First-principles data

r²SCAN shifted to the HSE06 gap predicts that BaLa₂IrO₈ (No. 10) has a refractive index approximately perpendicular to (001) at a wavelength of 589 nm of 2.96, a refractive index at 589 nm for light polarized along b of 3.54 and an index of refraction at 6° to the a-axis for a wavelength of 589 nm of 3.69. r²SCAN+rVV10 shifted to the HSE06 gap predicts that Rb2LiVSe4 (Fddd) has a refractive index for 589 nm light polarised parallel to the a-axis of 2.91, a refractive index at 589 nm for light polarized along b of 2.55 and an index of refraction for c-polarized light (589 nm) of 2.49. r²SCAN+U shifted to the HSE06 gap gives Bi2ZnVO6 (Cm) an index of refraction at 55° to the a-axis for a wavelength of 589 nm of 2.28, a refractive index at 589 nm for light polarized along b of 2.37 and a refractive index at 589 nm at 18° to the c axis of 2.38. r²SCAN+rVV10 shifted to the HSE06 gap gives InAuSe₂ (No. 113) a n(E ⊥ c) at 589 nm of 3.02 and an index of refraction for c-polarized light (589 nm) of 3.13. r²SCAN+rVV10 shifted to the HSE06 gap predicts that C18H16N2 (P-1) has an index of refraction at 49° to the a-axis for a wavelength of 589 nm of 1.57, an index of refraction at 589 nm along a principal axis tilted 20° from b of 2.13 and a refractive index at 589 nm at 22° to the c axis of 2.47. r²SCAN+U shifted to the HSE06 gap predicts that BaLaCrO4 (I4mm) has a n(E ⊥ c) at 589 nm of 2.14 and an index of refraction for c-polarized light (589 nm) of 2.20. r²SCAN shifted to the HSE06 gap predicts that K2CaP2O7 (P21/c) has a RI (λ = 589 nm, ⊥ ab plane) of 1.56, a refractive index at 589 nm for light polarized along b of 1.58 and a refractive index for 589 nm light polarised parallel to the a-axis of 1.58. r²SCAN+rVV10 shifted to the HSE06 gap predicts that ordered K₀.₅Li₀.₅I (No. 63) has a refractive index for 589 nm light polarised parallel to the a-axis of 1.83, a refractive index at 589 nm for light polarized along b of 1.84 and an index of refraction for c-polarized light (589 nm) of 1.83. r²SCAN shifted to the HSE06 gap predicts that Li2AgBiF6 (R3) has a n(E ⊥ c) at 589 nm of 1.71 and an index of refraction for c-polarized light (589 nm) of 1.69. r²SCAN+rVV10 shifted to the HSE06 gap predicts that C₉H₁₄Br₄ (No. 2) has a refractive index at 589 nm for light polarized along b of 1.73, a refractive index at 589 nm at 5° to the c axis of 1.80 and a refractive index at 589 nm nearly normal to the bc plane of 1.85. r²SCAN+U shifted to the HSE06 gap predicts that CrKF₄ (No. 63) has a refractive index for 589 nm light polarised parallel to the a-axis of 1.46, a refractive index at 589 nm for light polarized along b of 1.50 and an index of refraction for c-polarized light (589 nm) of 1.47. r²SCAN+rVV10 shifted to the HSE06 gap gives CdLiRbCl₄ (No. 11) a refractive index at 589 nm for light polarized along b of 1.72, a refractive index at 589 nm at 40° to the c axis of 1.73 and an index of refraction at 49° to the a-axis for a wavelength of 589 nm of 1.77. r²SCAN shifted to the HSE06 gap gives Ga₂O₃ (No. 194) a n(E ⊥ c) at 589 nm of 1.95 and an index of refraction for c-polarized light (589 nm) of 1.91. Experimentally, Ga2O3 (C2/m) has a refractive index of 1.93 and a refractive index of 1.92 (at 589 nm). r²SCAN+rVV10 shifted to the HSE06 gap gives NpKRb₂S₄ (No. 10) an index of refraction at 51° to the a-axis for a wavelength of 589 nm of 2.27, a refractive index at 589 nm at 32° to the c axis of 2.89 and a refractive index at 589 nm for light polarized along b of 4.88. r²SCAN shifted to the HSE06 gap gives Ni2In-type CaF₂ a n(E ⊥ c) at 589 nm of 1.55 and an index of refraction for c-polarized light (589 nm) of 1.50. When CaF2 (Fm-3m) is measured, the refractive index is 1.43 (typical value). When CaF2 (fluorite) is measured, the refractive index is 1.434 (single crystal, average index). r²SCAN shifted to the HSE06 gap gives Mn₂Cs₃H₉ (No. 194) a n(E ⊥ c) at 589 nm of 1.77 and an index of refraction for c-polarized light (589 nm) of 2.33.